Simulation summary

According to DD-RSH-CAM, Cd4Zn4S7Se (P3m1) has a calculated band gap of 2.3 eV.
At the GGA-PBEsol level, full-Heusler YPd2Sn (at 10 GPa) shows a D(E) averaged from about 0.2 eV below to about 0.2 eV above EF of 0.497 states/eV per atom, an average electron speed at the Fermi level of 4.985 10⁵ m/s, a directionally averaged bare plasma frequency of 4.309 eV and a mean ρ0 × λ over crystal directions of 14.60 10⁻¹⁶ Ω m².
At the HSE06 level, VIrMn (P63/mmc) shows a D(E) averaged from about 0.2 eV below to about 0.2 eV above EF of 0.721 states/eV per atom, a C11 of 391.3 GPa, a C12 of 402.4 GPa, a C13 of 123.3 GPa, a C33 of 635.7 GPa and a C44 of 117.8 GPa.
According to PET-OMat-S (machine-learned potential), MoRuIrO6 (P3m1) (+0.5% biaxial strain in the (0001) plane) has a strain energy per atom of 0.652 meV/atom and an average in-plane stress (tensile positive) of 2.104 GPa.
At the MACE-MPA-0+D3(BJ) (machine-learned potential) level, ScGaO3 (R-3c) (remark: without LO-TO splitting) shows a highest optical phonon frequency at Γ of 694 cm⁻¹.
At the r²SCAN level, Sn2Si2CGe3 (Amm2) (-1.5% uniaxial strain along [001]) shows a lattice parameter along the a axis of 3.874 Å, a cell parameter along the b axis of 7.965 Å, a cell parameter along the c axis of 11.10 Å, a density ρ of 5.078 g/cc, a mean distance to the closest neighbouring atom of 2.280 Å and a smallest first-neighbour distance of germanium of 2.340 Å.
According to optB86b-vdW, MgPb2Sn2Se5 (R3m) (remark: doubtful: it includes the strain energy of another functional's geometry) has an E_form of -0.7 eV/atom.
According to HSE06, Hf3NbPd8 (Immm) has a D(E) averaged from about 0.4 eV below to about 0.4 eV above EF of 0.386 states/eV per atom.
At the revTPSS level, ordered Mg0.6Zn0.4O (R-3m) shows a harmonic mean of the directional hole effective masses of 1.068 m0.
According to OFR2, LaLiZn2Al (Imm2) (remark: doubtful: it includes the strain energy of another functional's geometry) has an E_form of -0.3 eV/atom.
At the GGA-PBEsol level, ScGa2AlSb4 (C2/m) shows a D(E) averaged from about 0.2 eV below to about 0.2 eV above EF of 0.492 states/eV per atom.
According to WC, IrCuAl2 (P4/mmm) has a D(E) averaged from about 0.2 eV below to about 0.2 eV above EF of 0.272 states/eV per atom and an average electron speed at the Fermi level of 6.909 10⁵ m/s.
According to PET-MAD-S 1.6 (machine-learned potential), In2AlAs2Sb (I-4m2) (at 4.5 GPa) has a volume per atom of 26 Å³ per atom.
At the r²SCAN level, NiPt3Al8 (Pm-3m) (remark: doubtful) shows a D(E) averaged from about 0.4 eV below to about 0.4 eV above EF of 0.340 states/eV per atom.
At the HSE06+D3(BJ) level, Sn3Se4Te2 (P-3m1) (+1.6% uniaxial strain along [11-20]) shows a calculated band gap of 0.0 eV.
At the GGA-PBEsol level, Ba4Zn2Sb3P (Cm) shows a volume per atom of 33 Å³ per atom.
At the rVV10 level, ZrSnSSe3 (Cm) (remark: doubtful: it relaxed to a cell whose proportions differ from the given one's by over 8%) shows a calculated smallest valence-to-conduction band gap at the same k-point of 0.840 eV.
According to MACE-MPA-0+D3(BJ) (machine-learned potential), Cd5OSe4 (I-4m2) has a lowest zone-center optical phonon frequency (negative if imaginary) of 24.36 cm⁻¹.
At the MACE-MPA-0 (machine-learned potential) level, NiAuBi3 (P2_1/m) (+6.75% shear strain between [010] and [001]) (remark: without LO-TO splitting) shows a highest optical phonon frequency at Γ of 175 cm⁻¹.
According to PET-OMat-S (machine-learned potential), Na2LaBiTe3S (Pm) has a volume per atom of 32 Å³ per atom.
At the HSEsol level, In2Se (P-3m1) (-0.5% biaxial strain in the (11-20) plane) shows a volume per atom of 26 Å³ per atom.
At the GGA-PBEsol level, Ba2Sc2Si2O (I4/mmm) shows a lowest zone-center optical phonon frequency (negative if imaginary) of 75.22 cm⁻¹.
At the MS2 level, MgLaPd2Al (I-4m2) shows a volume per atom of 20 Å³ per atom.
According to HSE06, ordered Mg0.5Cd0.5O (R-3m) (+1.6% biaxial strain in the (0001) plane) has a calculated band gap of 2.8 eV.